Calculated properties

r2SCANh predicts that VInCsCl6 (space group #149) (remark: not the ground state) has a calculated widest DOS gap near the Fermi level EF of 2.465 eV, a calculated gap between the highest occupied and lowest unoccupied levels of 2.465 eV and a maximum spin magnetic moment on a single atom of 2.608 μ_B.
optPBE-vdW predicts that CaLaSe2 (space group I41/amd) has a DOS within ~0.4 eV of EF of 0.444 states/eV per atom.
HISS gives a substitutional indium impurity at the aluminum site (In_Al) (site 1 of 3) in Al3NiPt2 (space group #160) (substituted fraction x = 1/12) a DOS within ~0.4 eV of EF of 0.338 states/eV per atom.
r²SCAN predicts that neutral nickel on the palladium site (Ni_Pd) in NiPdPtFe (space group #119) (32-atom simulation cell) has an average displacement of first-nearest-neighbor atoms away from the defect site of -0.049 angstrom and a largest atomic shift in the host crystal of 0.059 angstrom.
GAM predicts that Rh8W (1 1 0) (space group #139) (11.4 Å slab) (remark: doubtful: it includes the strain energy of another functional's geometry) has a surface energy per unit area of 2.15 J/m^2.
r2SCAN+rVV10 gives V substituting for Ta (site 1 of 2) in MnTa2S4Se2 (space group P3m1) (1 in 8) (remark: not the ground state) a substitution energy of 0.41 eV.
PBEsol gives Sr2PdNiAs4 (space group Amm2) a bulk elastic modulus of 81 GPa.
HSE06 predicts that a neutral native nitrogen interstitial (N_i) in InTi4SbN2 (space group #187) (32-atom supercell, elemental reference states) (remark: doubtful: it includes the strain energy of another functional's geometry) has a formation energy E_f of 0.14 eV.
TASK gives neutral nitrogen on the carbon site (N_C) in CoLiCs2C6N6 (space group #225) (32-atom simulation cell) a net spin magnetization integrated over the cell of 0.998 μ_B and a maximum spin magnetic moment on a single atom of 0.777 μ_B.
rVV10 predicts that V2O5 (space group P21/c) has a CBM effective mass of 0.96 m_e.
PBEsol gives a thin (100)-oriented layer of Au4BaAs2 (~12 Å thick, indexed on the ordered crystal's axes, outermost Au replaced by Ag) a DOS within ~0.2 eV of EF of 0.230 states/eV per atom.
r²SCAN gives the (100) surface of Rh3CuGa4 (space group I4/mmm) (10.1 Å film) a calculated band gap Eg of 0.00 eV.
MACE-MPA-0 (machine-learned potential) gives neutral iridium on the aluminum site (Ir_Al) in Al2CuNiIr2Zr2 (space group #115) (32-atom supercell, elemental reference states) a formation energy E_f of 1.25 eV.
r2SCANh predicts that wolframite-type scandium tantalate (space group #13) has a calculated widest DOS gap near the Fermi level EF of 5.594 eV and a calculated gap between the highest occupied and lowest unoccupied levels of 5.594 eV.
WC predicts that Zn40Fe4TiZr (space group #216) has an average volume per atom of 13.7 Å3/atom.
LDA gives AlVSrS4 (space group #125) a maximum spin magnetic moment on a single atom of 1.727 μ_B.